Calculated properties

Within r²SCAN, the intermetallic CuZn(111) surface (Pm-3m) (16.9 Å thick slab, stepped cleavage, 4.13 × 7.15 Å surface cell, Zn atom 0.63 Å below the topmost atom) (remark: may depend on the slab's thickness) is found to have a Bader charge of 0.19 e and a shortest Zn-Cu distance of 2.513 Å.
Within r²SCAN, GaSb (gallium antimonide) (F-43m) (compression ∥ [110], all other σ_ij = 0) is found to have a Young's modulus (at small strain) of 89 GPa.
gaseous Ge(allyl)2 (name: bis(allyl)germanium) was studied in binary-encounter-Bethe (BEB) theory on G0W0 levels//ωB97X-D3(BJ) (remark: not checked against measurements), where its electron-impact ionization rate coefficient (Maxwellian electrons, kT = 2 eV) equals 1e-15 m³/s, its electron-impact ionization rate coefficient (Maxwellian electrons, kT = 3 eV) equals 6.6e-15 m³/s, its electron-impact ionization rate coefficient (Maxwellian electrons, kT = 5 eV) equals 3.6e-14 m³/s and its electron-impact ionization rate coefficient (Maxwellian electrons, kT = 10 eV) equals 1.6e-13 m³/s.
Within PBEsol, a single F atom adsorbed on clean MgO(100) (remark: the same calculation in r2SCAN+rVV10 missed its lab check on barriers) is found to have a hopping diffusion barrier in the easiest direction of 0.018 eV.
the aqueous equilibrium [Pt(OH)4(H2O)2] + C3H4N2 ⇌ [Pt(C3H4N2)(OH)4(H2O)] + H2O (ligand, in any protonation state: pyrazole) was studied in r²SCAN-D4/SMD//B3LYP-D4 with 12 explicit outer waters (remark: not checked against measurements, and ωB97M-V/SMD's mean absolute error on binding constants is 2.5 log units), where its log10 of the equilibrium constant at 25 °C equals 7.8.
An iridium substitutional on zinc (IrZn) in ZnO (zinc oxide) (charge +2, spin 1/2, about Cs symmetry, nucleus: O with 3 Zn at 2.01 to 2.03 Å and 1 Ir at 2.07 Å, 2.07 Å from the atom with the most spin) was studied in HSE06 (remark: sensitive to the k-mesh), where its quadrupole coupling eQVzz/h of ¹⁷O equals -4.53 MHz, its field-gradient asymmetry η equals 0.04, its net spin on the atom (in its Voronoi cell) equals 0.010 electrons and its net p spin on the atom (in its PAW sphere) equals 0.004 electrons.
Within DD-r²SCAN, Al on Si's site next to Te on Si's site in diamond cubic Si (Fd-3m) (in its lowest form at each charge) is found to have a lowest principal value of the elastic dipole (positive if it expands the crystal) (charge +1, Fermi level at the valence band top) of 9.8 eV, a middle principal value of the elastic dipole (positive if it expands the crystal) (charge +1, Fermi level at the valence band top) of 11.3 eV and a highest principal value of the elastic dipole (positive if it expands the crystal) (charge +1, Fermi level at the valence band top) of 11.3 eV.
Within B3LYP-D4/C-PCM, the first intermediate in the aqueous cleavage of the Si-Si bond of Si(OH)3-Si(SiH3)3 (a cluster model of silicon) by F⁻ (3 further explicit waters, etchant at 1 mol/L, associative path; at this point: adduct) is found to have a Si-Si distance (bond to the leaving group) of 2.361 Å, a Si-F distance (new bond) of 1.781 Å and an angle between the new bond and the bond to the leaving group of 87 degrees.
A beryllium–magnesium defect pair (BeC–MgC) in diamond (C) (charge -1, spin 1/2, about Cs symmetry, nucleus: C with 4 C at 1.50 to 1.55 Å, 1.5 Å from the atom with the most spin, mean of 2 alike) was studied in r²SCAN on HSE06 geometries, where its net spin on the atom (in its Voronoi cell) equals 0.004 electrons.
An O atom (bonded to 4 In; to 3 In without the defect; 3.56 Å from the defect) at interstitial H (charge +1; as a hydroxyl; nearest metals In at 2.6 Å, In at 2.7 Å, In at 2.8 Å, In at 2.9 Å and In at 3.0 Å) in amorphous In-Zn oxide (In:Zn = 2:1) was studied in r²SCAN (remark: such values missed their lab check; a learned potential made the glass), where its quadrupole coupling C_Q of ¹⁷O equals 3.37 MHz and its field-gradient asymmetry η equals 0.49.
The reaction P (second layer) + Ge (top layer) → P (top layer) + Ge (second layer) (direct exchange between the top two layers; the two bonded atoms swap places directly, with no adatom or vacancy to help) on clean Ge(001)-(2×1) (in-plane supercell area 2.56 nm²) was studied in RPBE//r²SCAN+rVV10 (remark: not checked against measurements; its electronic state is in doubt; the reference surface relaxed to a lower form), where its activation barrier (largest rise from a minimum to a saddle) equals 1.35 eV and its reverse barrier (largest rise from a minimum to a saddle) equals 1.39 eV.
Within HSE06 ΔSCF on r²SCAN+rVV10 geometries, an N atom (in C6H18HfN3; bonded to 2 C and Hf) of reacted Hf(NMe2)4 (split into C6H18HfN3 (on O and Ti) and C2H6N (on Ti)) on TiO2(110) (rutile, clean surface) (coverage 0.87 × 10¹⁴ cm⁻²) (remark: its lab check passed, but had no case like this; other products may be lower) is found to have a core-level N 1s binding energy (from the vacuum level of the adsorbate-free surface, calibrated to one measured line) of 403.85 eV.
Within r²SCAN+rVV10 on rev-vdW-DF2 geometries, an ordered monolayer of the thiol C12H23F3S (R-SH → RS* + ½ H2, R = 12,12,12-trifluorododecyl) on clean platinum (111) surface (remark: this kind of calculation missed its lab check) is found to have a packing density with the lowest energy per molecule (out of 3.75, 4.28 and 5) of 3.75 molecules/nm².
Within RPBE-D3//r²SCAN+rVV10, MoCl5 on an initially clean (10-10) surface of GaN (coverage 1.01 per nm², reacted: split into MoCl3 (on Ga and N) and 2 × Cl (on Ga), 2 Mo-Cl bonds opened) (remark: not checked against measurements; other products may be lower) is found to have a reactive adsorption energy from the gas (negative if exothermic) of -4.76 eV.
Within PBE0-D3(BJ) on r²SCAN+rVV10 geometries, the reaction Ti-O + H2 → Ti-H + H-O of one molecule with one Ti-O bond in amorphous phase of SrTiO3 (at one 1.8 Å bond picked as typical, with the attacked Ti bonded to 4 O, and the leaving O to 1 Ti and 4 Sr at angles of 83°, 86°, 106° and 120° to the bond) (remark: a learned potential made the glass) is found to have a theoretical gap of the cell at Γ (before the molecule comes) of 5.50 eV and a theoretical gap of the cell at Γ (with the molecule beside it, before it reacts) of 5.49 eV.
Within rev-vdW-DF2, inward migration of nitrogen at the Al/Ru-terminated (110) surface of RuAl (from the most stable adsorbed state of N to its most stable absorbed state at depth ≤ 2.15 Å, at 1.3 atoms/nm²) (remark: not checked against measurements) is found to have an overall barrier (without zero-point energy) of 1.44 eV, a zero-point correction to the barrier of -0.01 eV and a rate prefactor (300 °C) of 6.2e+12 s⁻¹.